Simulation summary

Formula  Symmetry  System  Functional  Strain normal to the (0001) plane [%]
ordered Cd0.25Zn0.75S0.75Se0.25  P3m1, no. 156  biaxially strained by +4.5% in the (0001) plane  GGA-PBEsol  -2.918
RbPb2PBr2  P-6m2  +2% biaxial strain in the (0001) plane  GGA-PBE  -1.261
ordered W0.5Mo0.5Se2  P-6m2, no. 187  biaxially strained by -0.8% in the (0001) plane  rev-vdW-DF2  0.374
GeSi4C5  P3m1  +0.5% biaxial strain in the (0001) plane  GGA-PBEsol  -0.108
ordered Ge0.5Si0.5C  P3m1, no. 156  biaxially strained by -1% in the (0001) plane  GGA-PBEsol  0.219
CoNiCu2  P3m1, no. 156  biaxially strained by -3% in the (0001) plane  GGA-PBE  1.916
Al2PBi  R-3m, no. 166  biaxially strained by +1.2% in the (0001) plane  GGA-PBEsol  -1.237
MgZnO2  P3m1  +2% biaxial strain in the (0001) plane  GGA-PBE  -2.202
CrMoCN  P3m1, no. 156  biaxially strained by +2% in the (0001) plane  GGA-PBEsol  -2.164
Pd6Ge2Si  P-62m, no. 189  biaxially strained by +2.4% in the (0001) plane  GGA-PBE  -4.067
VSnS4  P3m1, no. 156  biaxially strained by -1.5% in the (0001) plane  PBE+D3(BJ)  0.916
Cd2HgS2Se  P3m1, no. 156  biaxially strained by +1.6% in the (0001) plane  GGA-PBE  -1.307
ZrCo6Ge6  P6/mmm, no. 191  biaxially strained by +1.5% in the (0001) plane  GGA-PBE  -0.810
PbHgSeTe  P63mc  +2.4% biaxial strain in the (0001) plane  PBE+D3(BJ)  -1.908
TaWS4  P-6m2, no. 187  biaxially strained by -1% in the (0001) plane  PBE+D3(BJ)  0.237
Sb2STe2  R3m, no. 160  biaxially strained by +2.25% in the (0001) plane  PBE+D3(BJ)  -2.564